With PBE+D3(BJ), we obtain for a 2D form of Bi2 In1 Sb1 Te6 [Cm, #8] (layer count 1) a me* of 0.32 m_e.

Calculations on Heusler MnCo2Si [Fm-3m, #225] with revPBE yield a DOS within ~0.4 eV of EF of 0.351 states/eV per atom, a DOS spin polarization near EF of 67.18 % and a largest atomic spin magnetic moment of 2.832 Bohr magnetons. In the lab, MnCo2Si (Fm-3m) shows an ordered moment of 3.6 μB (L21, for Mn).

With PBEsol, we obtain for Al2 Si2 Sr1 [P-3m1, #164] a DOS within ~0.2 eV of EF of 0.149 states/eV per atom.

Calculations on the (1 0 1) surface of tetrataenite (NiFe) (t_film = 16.5 Å) with PBE yield a surface energy γ of 2.18 J/m².